## TiSi [Pnma], He trapped at a vacancy of Si, He next to 3 Ti, including the vacancy's formation, He taken from He gas, removed Si referred to the pure element
r²SCAN+rVV10 on rescaled r²SCAN geometries results
remark: not checked against measurements
solution energy without ZPE correction: 3.90 eV
energy of solution corrected for zero-point vibrations using r2SCAN frequencies: 3.98 eV

## substitutional F on the O site in amorphous Ga-Zn-O (Ga:Zn = 2:1), O site, d(Ga–O) = 1.81, 1.88 Å and d(Zn–O) = 1.99 Å in the defect-free cell
HSE06 (relaxed in HSE06) results
remark: a learned potential made the glass; not checked against measurements; one site in one model; includes a lasting rearrangement of the glass
Fermi level, counted upwards from the conduction band minimum, at which the ion takes two electrons and parts into a neutral O vacancy and a distant ion (charge +1): -0.07 eV